First-principles data

formula & symmetry & system & functional & remark & result \\
\hline
AlSb & F-43m, no. 216 & Mg interstitial & r2SCAN+rVV10 & - & magnesium Bader net charge at a total defect charge of +2 1.62 e \\
ferroelectric LiNbO3 & - & Mg interstitial & r²SCAN & the guest may have taken a host atom's site & magnesium Bader net charge at a total defect charge of +2 1.76 e \\
rutile (TiO2) & - & Mg interstitial & r²SCAN & - & magnesium Bader net charge at a total defect charge of +2 1.73 e \\
bare MgO(100) & - & top Mg atom (originally bonded to 5 O) carrying 1 CF3COO (the surface has 1 H on its O atoms), 1.41 nm² cell & r2SCAN+rVV10 & - & Bader charge of the Mg atom 1.75 e; total ligand charge by Bader partitioning -0.98 e; outward relaxation of the Mg atom 0.12 Å; length of the shortest bond between Mg and a surface atom 2.01 Å; number of surface bonds retained by the Mg atom 5 \\
MgCl2(10-14) & - & top Mg atom (originally bonded to 5 Cl) carrying 1 N2H4, 1.56 nm² cell & r2SCAN+rVV10 & - & Bader charge of the Mg atom 1.74 e; total ligand charge by Bader partitioning 0.01 e; outward relaxation of the Mg atom 0.27 Å; length of the shortest bond between Mg and a surface atom 2.44 Å; number of surface bonds retained by the Mg atom 5 \\
α-GeSe & Pnma & Mg on Ge's site & r2SCAN+rVV10 & - & magnesium Bader net charge at a total defect charge of 0 1.65 e; magnesium Bader net charge at a total defect charge of -2 1.60 e \\
trigonal YOF & - & Mg interstitial & r²SCAN & this charge state isn't settled; may be far off, from a poor partition & magnesium Bader net charge at a total defect charge of +2 1.76 e; magnesium Bader net charge at a total defect charge of 0 1.76 e \\
In4AsP3 & P-43m, no. 215 & Mg interstitial, alloy with an ordered atomic arrangement & r2SCAN+rVV10 & - & magnesium Bader net charge at a total defect charge of +2 1.64 e \\